According to HSE, a vanadium atom occupying a germanium lattice site in rutile germanium(IV) oxide (lowest-energy structure taken separately for each charge) (remark: not checked against measurements) has a relaxation volume for q = -1, EF at the VBM of 4.3 Å^3 and a relaxation volume in charge state -1 with the Fermi level at the conduction band minimum of -4.2 Å^3.
According to HSE, a magnesium–boron defect pair (MgGa–BGa) in α-gallium mononitride (lowest-energy structure taken separately for each charge) (remark: not checked against measurements) has a relaxation volume for q = -1, EF at the VBM of -10.4 Å^3, a relaxation volume in charge state -1 with the Fermi level at the conduction band minimum of -16.5 Å^3, a strain derivative of the defect formation energy, dE_f/dε, for biaxial tension in the (001) plane, q = -1, EF at the VBM of 205 meV/%, a strain derivative of the defect formation energy for uniaxial stress along [100] (tensile strain positive), charge state -1, EF at the VBM, minimum over defect orientations of 54 meV/% and a maximum strain derivative of the defect formation energy over orientations, uniaxial tension along [100], charge state -1, Fermi level at the VBM of 81 meV/%.
According to HSE, an aluminum–aluminum defect pair (AlZr–AlZr) in baddeleyite (zirconium(IV) oxide) (lowest-energy structure taken separately for each charge) (remark: not checked against measurements) has a relaxation volume of the defect with charge 0 of -8.8 Å^3, a formation energy sensitivity to equibiaxial tensile strain in the (001) plane for the defect with charge 0, ∂E_form/∂ε of 363 meV/% and a ∂E_form/∂ε for [100] uniaxial loading with free lateral relaxation, tensile strain positive, charge 0 of 78 meV/%.
At the HSE level, a carbon–titanium defect pair (C_i–Ti_Si) in 4H-carborundum (P63mc) (lowest-energy structure taken separately for each charge) (remark: not checked against measurements) shows a relaxation volume for q = -1, EF at the VBM of 17.0 Å^3, a relaxation volume in charge state -1 with the Fermi level at the conduction band minimum of 16.6 Å^3, a strain derivative of the defect formation energy, dE_f/dε, for biaxial tension in the (001) plane, q = -1, EF at the VBM of -569 meV/%, a strain derivative of the defect formation energy for uniaxial stress along [100] (tensile strain positive), charge state -1, EF at the VBM, minimum over defect orientations of -288 meV/% and a maximum strain derivative of the defect formation energy over orientations, uniaxial tension along [100], charge state -1, Fermi level at the VBM of -98 meV/%.
According to r²SCAN, a hydrogen–indium defect pair (H_i–In_Hf) in monoclinic hafnium(IV) oxide (P21/c) (lowest-energy structure taken separately for each charge) (remark: not checked against measurements) has a relaxation volume of the defect with charge 0 of 4.1 Å^3, a formation energy sensitivity to equibiaxial tensile strain in the (001) plane for the defect with charge 0, ∂E_form/∂ε of -84 meV/% and a ∂E_form/∂ε for [100] uniaxial loading with free lateral relaxation, tensile strain positive, charge 0 of -34 meV/%.
According to HSE, C on O's site next to Ta on Hf's site in HfZrO4 (Pc) (an ordered alloy, in its lowest form at each charge) (remark: not checked against measurements) has a relaxation volume for q = +3, EF at the VBM of 4.6 Å^3, a relaxation volume in charge state +3 with the Fermi level at the conduction band minimum of 9.9 Å^3, a strain derivative of the defect formation energy, dE_f/dε, for biaxial tension in the (001) plane, q = +3, EF at the VBM of -99 meV/% and a formation energy strain slope, uniaxial tension ∥ [100], q = +3, EF − E_VBM = 0 of -53 meV/%.
At the DD-r²SCAN level, Mg on Cu's site next to a vacancy of O in Cu2O (Pn-3m) (in its lowest form at each charge) (remark: not checked against measurements) shows a relaxation volume for q = -1, EF at the VBM of -28.1 Å^3, a relaxation volume in charge state -1 with the Fermi level at the conduction band minimum of -31.4 Å^3, a minimum dE_f/dε over defect orientations for biaxial tensile strain in the (001) plane, q = -1, EF at the VBM of -34 meV/%, a maximum dE_f/dε over defect orientations for biaxial tensile strain in the (001) plane, q = -1, EF at the VBM of 113 meV/%, a strain derivative of the defect formation energy for uniaxial stress along [110] (tensile strain positive), charge state -1, EF at the VBM, minimum over defect orientations of -47 meV/% and a maximum strain derivative of the defect formation energy over orientations, uniaxial tension along [110], charge state -1, Fermi level at the VBM of 79 meV/%.
According to r²SCAN, a nitrogen–lithium defect pair (NO–LiMg) in rock salt magnesium monoxide (lowest-energy structure taken separately for each charge) (remark: not checked against measurements) has a relaxation volume of the defect with charge 0 of 2.4 Å^3.
At the DD-r²SCAN level, a tellurium atom occupying an oxygen lattice site (TeO) in wurtzite zinc monoxide (P63mc) (lowest-energy structure taken separately for each charge) (remark: not checked against measurements) shows a relaxation volume for q = +1, EF at the VBM of 22.0 Å^3, a relaxation volume in charge state +1 with the Fermi level at the conduction band minimum of 24.5 Å^3, a strain derivative of the defect formation energy, dE_f/dε, for biaxial tension in the (001) plane, q = +1, EF at the VBM of -295 meV/% and a formation energy strain slope, uniaxial tension ∥ [100], q = +1, EF − E_VBM = 0 of -81 meV/%.
At the DD-r²SCAN level, a cadmium atom occupying a tin lattice site (CdSn) in rutile tin(IV) oxide (P42/mnm) (lowest-energy structure taken separately for each charge) (remark: not checked against measurements) shows a relaxation volume of the defect with charge 0 of 3.6 Å^3.
According to r²SCAN, an antimony interstitial defect (Sb_i) in zinc blende gallium monoarsenide (F-43m) (in the energetically most favorable arrangement on its migration route) (remark: a rival form or path lies close; this method missed its lab check) has a relaxation volume for q = +1, EF at the VBM of 40.8 Å^3 and a relaxation volume in charge state +1 with the Fermi level at the conduction band minimum of 58.6 Å^3.
According to GGA-PBEsol, a gallium interstitial defect (Ga_i) in cubic yttrium sesquioxide (in the energetically most favorable arrangement on its migration route) (remark: not checked against measurements) has a relaxation volume for q = +3, EF at the VBM of 16.1 Å^3 and a relaxation volume in charge state +3 with the Fermi level at the conduction band minimum of 28.4 Å^3.